monoclinic Sr₄Ga(CN₂)N₃(001) surface (space group #14), half a layer of Sr termination above half a layer of Sr, N, 2 N, Sr, SrGaCN, N, N, SrGaCN, Sr, 2 N, N and 2 Sr by r2SCAN meta-GGA → surface formation energy 0.93 J/m²
delafossite silver indium oxide, In-on-Ag antisite (InAg), in equilibrium with the phases into which the crystal would decompose by r2SCAN with HSE06 band edges (remark: further charges may be stable) → formation energy at the VBM for charge state +2 1.15 eV, formation energy at the VBM for charge state +1 1.80 eV, formation energy at the VBM for charge state 0 2.99 eV
orthorhombic TaSi(101) surface (space group #71), Ta termination above 2 Si by r2SCAN meta-GGA → mean tensile surface stress (τ_11 + τ_22)/2 -1.8 N/m
triclinic C₂₄H₃₂CuN₄O₆(011) surface (space group #2), H (out of 3 H) termination above 2 H (out of 3 H) and 2 H, from the bulk band edges by r2SCAN+rVV10 → electron affinity 3.20 eV
full-Heusler Co₂CrGa, interchange of one Co atom and one Cr atom, charge: 0 by r2SCAN meta-GGA → site-exchange energy for two neighboring atoms -0.05 eV
Cu2CdSiSeS3 (space group Cm), (010) surface, ending in Cu over S, from the bulk band edges by HSE06 hybrid DFT → ionization potential (IP) 6.28 eV
zincblende gallium(III) arsenide, Nᵢ diffusion, -1 charge state by RPA+ on r2SCAN's orbitals → migration energy for three-dimensional diffusion 1.63 eV
zircon-type ZrSiO₄, Al-N pair (AlSi–NO) by PBE0 (remark: Al_Si–N_O(+6) has rearranged away from the named sites; Al_Si–N_O(+6) may not be converged; Al_Si–N_O(+4) has rearranged away from the named sites) → trap level E_t − E_v (6+/4+) 1.33 eV
triclinic C₁₈H₁₀CuN₄O₄ (space group #2) by HSE06 hybrid DFT → theoretical E_g (1L) 3.16 eV
SrCaO2 (space group I41/amd), Li on Sr's site, in the growth that favours it most by r2SCAN with HSE06 band edges (remark: further charges may be stable) → defect formation energy at mid-gap 0.09 eV
tetragonal Ba₅Sr₄In₄(100) surface (space group #87), half a layer of Ba termination above BaSrIn by r2SCAN meta-GGA → work function 2.39 eV
chalcopyrite CuInS2 (space group I-42d), interstitial H, in the growth that favours it most by r2SCAN with HSE06 band edges (remark: further charges may be stable) → defect formation energy at mid-gap 1.44 eV
zincblende magnesium telluride, Pr replacing Mg (PrMg) by r2SCAN+rVV10 with HSE06 band edges (remark: further charges may be stable) → zero-phonon transition energy for hole capture by the q = 0 defect 2.48 eV, lattice reorganization energy λ (h⁺ capture, initial q = 0) 0.20 eV, mean phonon energy E_ph for capture of a hole by the 0 charge state 31 meV, lower bound on the HR factor for hole capture at charge 0 6.3, classical barrier for nonradiative hole capture in charge state 0 6.63 eV, PL band maximum ħω_max for radiative capture of a VBM hole in charge state 0 2.29 eV
orthorhombic AlIrO₄(110) surface (space group #65), half a layer of Al termination above O by r2SCAN meta-GGA → surface formation energy 1.92 J/m²
AlTi3N4 (space group Pm-3m), neutral Al vacancy, Al-rich by r2SCAN meta-GGA → formation energy -1.24 eV
cubic aluminum arsenide, Be-vacancy pair (BeAl–VAs) by r2SCAN meta-GGA (remark: the host may rearrange around Be_Al–v_As(-2)) → binding energy of the complex (positive if bound) for Be_{Al}⁻ + V_{As}⁻ → (Be_{Al}–V_{As})²⁻ -0.14 eV